Computed values

A surface Zr atom (bonded to 7 O, and to F of the adsorbate; 1.5 Å below the adsorbate-free surface's top heavy atom) beside intact adsorbed HF on hydroxylated monoclinic ZrO2(-111), with 4.5 bridging OH per nm² (coverage 0.75 per nm²) was studied in HSE06 ΔSCF on r²SCAN+rVV10 geometries (remark: its lab check passed, but had no case like this; its calibration, in a metal, may not carry over; at best metastable, as a reacted form is lower; less sure for a transition metal in a compound), where its Zr 3d5/2 core-level binding energy (CLBE, from the surface's pre-adsorption vacuum level, aligned to one measured peak) equals 186.52 eV.

the wet-etch step in which HF in water breaks the SiH2-Si bond on a Si(100)-like edge of the H-capped Si10 cage (associative attack at 1 molar etchant, with 3 more water molecules included explicitly) was studied in LC-ωPBE-D3(BJ)/SMD//B3LYP-D4 (remark: this method missed its lab check; in ωB97M-V/SMD it lies below a neighboring minimum, so is no barrier from that side), where its relative Gibbs free energy of TS1 (Si-F bond forming and 2 H transfers, 25 °C, separated reactants set to zero) equals 79.6 kJ/mol and its G_rel of the 3rd TS (H transfer, T = 25 °C, zero at separated reactants) equals 106.4 kJ/mol.

Within optB88-vdW//rev-vdW-DF2, the reaction SiH3CH3* → SiH2CH3* + H* on Si-terminated PtSi(011) (axes b < a < c) precovered with 3.8 CH2CHCH2 per nm² (supercell area of 1.58 nm²) (remark: the same calculation in rev-vdW-DF2 missed its lab check on clean surfaces' barriers) is found to have a barrier height from the adsorbed reactant to the transition state of 0.93 eV, a reverse activation barrier from the separately adsorbed products of 1.56 eV, an E_a,app (from the gas-phase reactant) of 0.44 eV and a difference in gas-referenced transition-state energy between the covered and clean surfaces (covered − clean) of 0.37 eV.

A surface Al atom (bonded to 9 Al, and to Ni of the adsorbate; 0.1 Å above the adsorbate-free surface's top heavy atom; one of 3 alike) beside the adsorbed product of the step Ni(CO)4 → Ni(CO)3* + CO* on pristine Al(111) (θ = 0.91 nm⁻²) was studied in PBEsol ΔSCF on r²SCAN+rVV10 geometries (remark: its lab check passed, but had no case like this; the product may have lower forms), where its binding energy of the Al 2p3/2 photoemission line (zero at the Fermi level, calibrated using one measured line) equals 72.85 eV and its aluminum 2p3/2 core-electron binding energy shift (ΔCEBE) from the same level in the substrate equals 0.21 eV.

A Ga atom (bonded to 4 O; 3.58 Å from the defect) at interstitial H (charge -1; as H on metal; nearest metals Zn at 1.7 Å, Ga at 1.7 Å, Zn at 2.6 Å, Ga at 3.2 Å and In at 3.3 Å) in a-In–Ga–Zn–O with cation ratio In:Ga:Zn = 1:1:2 was studied in r2SCAN meta-GGA (remark: not checked against measurements; a learned potential made the glass; usually not the lowest form at this charge; includes a lasting rearrangement of the glass; without the cell's charged background, about 0.2 eV higher per unit of positive charge; with the core hole its sign may differ), where its initial-state contribution to the Ga 1s binding energy shift from the average over Ga atoms in the defect-free film equals 0.23 eV and its initial-state chemical shift of the Ga 1s XPS binding energy from the same atom's defect-free value equals -0.01 eV.

An In atom (bonded to 5 O; 2.68 Å from the defect) at interstitial H (charge +1; as a hydroxyl; nearest metals In at 2.7 Å, In at 2.7 Å, In at 2.8 Å, Ga at 3.1 Å and In at 3.5 Å) in amorphous In-Ga oxide (In:Ga = 3:1) was studied in r2SCAN meta-GGA (remark: not checked against measurements; a learned potential made the glass; without the cell's charged background, about 0.2 eV higher per unit of positive charge; with the core hole its sign may differ), where its initial-state contribution to the In 1s binding energy shift from the average over In atoms in the defect-free film equals 0.13 eV and its initial-state chemical shift of the In 1s XPS binding energy from the same atom's defect-free value equals 0.33 eV.

amorphous Co35Ta65 (a-Co35Ta65) (melt-quenched, ferromagnetic initial moments, static lattice) was studied in PBEsol + Kubo-Greenwood (remark: this method missed its lab check on glasses; a learned potential made the glass), where its spin-resolved residual resistivity, spin parallel to the initial moments equals 270 uOhm cm and its ρ_res of the spin channel opposite to the starting moments alone equals 270 uOhm cm.

Within HSE06-D3(BJ)//r²SCAN+rVV10, the etch step *Al + *OH + HCl(g) → *Al-Cl + H2O(g) (HCl turning OH into H2O) on hydroxylated α-Al2O3(1-102) with 4.1 terminal and 4.1 bridging OH per nm² (cell area 1.22 nm²) is found to have a calculated electronic gap of the starting thin slab model, counting surface states of 6.15 eV, a slab HOMO energy vs. vacuum before the reaction step of -7.38 eV, a position of the slab's lowest empty level prior to reaction, with the vacuum level set to zero of -1.23 eV, a calculated thin-slab band gap including surface states after the reaction step and removal of any gaseous product of 5.84 eV, a highest occupied eigenvalue of the reacted slab, referenced to the vacuum level, with no gas-phase products present of -7.56 eV and a position of the slab's lowest empty electronic level after the step and loss of any gaseous product (vacuum level set to zero) of -1.72 eV.